DFT results

tetragonal (P42/nmc) HfO2 co-doped with 3.12 at.% Sc and 3.12 at.% V (cation basis), fully relaxed, single Hf30ScVO64 SQS by r²SCAN+rVV10 -> average Bader charge per Sc atom 2.14 e, average Bader charge per Hf atom 2.74 e, average Bader charge per V atom 2.32 e, average Bader charge per O atom -1.35 e